Calculations on an O atom (bonded to 3 In; 3.54 Å from the defect) at an O vacancy holding one H (charge +1; as H on metal; the missing O was bonded to 1 In and 2 Zn; nearest metals Zn at 1.8 Å, In at 2.2 Å, Zn at 2.9 Å, Ga at 3.1 Å and Ga at 3.2 Å) in amorphous InGaZnO4 with a low mass density of 5.24 g cm⁻³ with LAK on r²SCAN geometries (remark: such values missed their lab check; a learned potential made the glass) yield a ¹⁷O C_Q of 4.44 MHz.

Calculations on an O atom (bonded to 3 Ga; 2.51 Å from the defect) at interstitial H (charge -1; as H on metal; nearest metals Ga at 1.7 Å, Ga at 2.0 Å, Ga at 2.2 Å, Ga at 2.7 Å and Ga at 2.9 Å) in amorphous Ga-Zn oxide (Ga:Zn = 5:1) with r2SCAN (remark: such values missed their lab check; a learned potential made the glass; usually not the lowest form at this charge) yield a ¹⁷O C_Q of 4.80 MHz and an electric-field-gradient (EFG) asymmetry η of 0.81.

Calculations on an O atom (bonded to 2 In and 2 Zn at 1.93 to 2.45 Å) in amorphous multicomponent oxide with In, Ga and Zn cations in a mole ratio of 1:1:2 (non-defective cell, melt-quench realization 6) with r2SCAN (remark: such values missed their lab check; a learned potential made the glass) yield a ¹⁷O C_Q of -3.45 MHz and an electric-field-gradient (EFG) asymmetry η of 0.81.

Calculations on an O atom (bonded to 3 In and 1 Zn; 2.59 Å from the defect) at an O vacancy holding one H (charge -1; as H on metal; the missing O was bonded to 3 In and 1 Zn; nearest metals In at 1.9 Å, Zn at 2.3 Å, In at 2.3 Å, In at 2.5 Å and In at 3.7 Å) in amorphous In-Ga-Zn oxide (In:Ga:Zn = 5:1:3) with r2SCAN (remark: such values missed their lab check; a learned potential made the glass; it may ionize in a larger cell; metals trap two of the electrons, and in HSE06 such forms are almost never as stable as charge +1; the sign means little, as η is near 1) yield a ¹⁷O C_Q of -1.29 MHz and an electric-field-gradient (EFG) asymmetry η of 0.91.

Calculations on an O atom (bonded to 1 Ga and 3 Zn; 2.84 Å from the defect) at interstitial H (charge -1; as H on metal; nearest metals Ga at 1.6 Å, Ga at 2.3 Å, Zn at 2.6 Å, Zn at 3.1 Å and Zn at 3.3 Å) in amorphous multicomponent oxide with In, Ga and Zn cations in a mole ratio of 1:3:6 with LAK on r²SCAN geometries (remark: such values missed their lab check; a learned potential made the glass; usually not the lowest form at this charge) yield a ¹⁷O C_Q of 2.87 MHz.

Calculations on an O atom (bonded to 2 Ga and 1 Zn; 2.74 Å from the defect) at interstitial H (charge +1; as a hydroxyl; nearest metals Zn at 2.4 Å, Zn at 2.5 Å, Zn at 2.5 Å, Zn at 2.6 Å and Zn at 2.6 Å) in amorphous Ga-Zn oxide (Ga:Zn = 1:5) with LAK on r²SCAN geometries (remark: such values missed their lab check; a learned potential made the glass) yield a ¹⁷O C_Q of 4.65 MHz.

Calculations on an O atom (bonded to 4 In at 2.08 to 2.52 Å) in a-In2O3 (non-defective cell, melt-quench realization 2) with HSE06 on r²SCAN geometries (remark: such values missed their lab check; a learned potential made the glass) yield a ¹⁷O C_Q of -3.78 MHz.

With r2SCAN, we obtain for an O atom (bonded to 1 In, 1 Ga and 1 Zn; 3.99 Å from the defect) at interstitial H (charge -1; as a hydroxyl; nearest metals Zn at 2.3 Å, Zn at 2.4 Å, Ga at 2.5 Å, Ga at 2.6 Å and In at 2.6 Å) in amorphous In-Ga-Zn oxide (In:Ga:Zn = 3:1:1) (remark: such values missed their lab check; a learned potential made the glass; it may ionize in a larger cell; metals trap two of the electrons, and in HSE06 such forms are almost never as stable as charge +1) a ¹⁷O C_Q of 5.06 MHz and an electric-field-gradient (EFG) asymmetry η of 0.59.

With r2SCAN, we obtain for an O atom (bonded to 2 Ga and 1 Zn at 1.88 to 2.04 Å) in amorphous multicomponent oxide with In, Ga and Zn cations in a mole ratio of 1:3:2 (non-defective cell, melt-quench realization 5) (remark: such values missed their lab check; a learned potential made the glass) a ¹⁷O C_Q of 3.14 MHz and an electric-field-gradient (EFG) asymmetry η of 0.48.

Calculations on an O atom (bonded to 2 In and 2 Zn; 3.07 Å from the defect) at an O vacancy holding one H (charge -1; as H on metal; the missing O was bonded to 2 In, 1 Ga and 1 Zn; nearest metals Zn at 1.9 Å, Ga at 2.0 Å, In at 2.1 Å, In at 2.4 Å and Ga at 3.4 Å) in amorphous In-Ga-Zn oxide (In:Ga:Zn = 3:1:2) with HSE06 on r²SCAN geometries (remark: such values missed their lab check; a learned potential made the glass; it may ionize in a larger cell; metals trap two of the electrons, and in HSE06 such forms are almost never as stable as charge +1) yield a ¹⁷O C_Q of -3.02 MHz.

Calculations on an O atom (bonded to 1 In and 3 Ga; 3.77 Å from the defect) at interstitial H (charge +1; as a hydroxyl; nearest metals Ga at 2.4 Å, Ga at 2.5 Å, In at 2.6 Å, In at 2.9 Å and In at 3.1 Å) in In-Ga-O in the amorphous phase (In:Ga at. ratio 1:2) with r2SCAN (remark: such values missed their lab check; a learned potential made the glass) yield a ¹⁷O C_Q of -2.09 MHz and an electric-field-gradient (EFG) asymmetry η of 0.64.

Calculations on an O atom (bonded to 2 In and 2 Zn; 2.83 Å from the defect) at an O vacancy holding two H (charge +2; as one H on metal and a hydroxyl; the missing O was bonded to 2 In and 1 Zn; nearest metals Zn at 1.9 Å, In at 2.0 Å, In at 2.3 Å, In at 3.2 Å and In at 3.4 Å) in In-Zn-O in the amorphous phase (In:Zn at. ratio 1:1) with r2SCAN (remark: such values missed their lab check; a learned potential made the glass) yield a ¹⁷O C_Q of 3.01 MHz and an electric-field-gradient (EFG) asymmetry η of 0.56.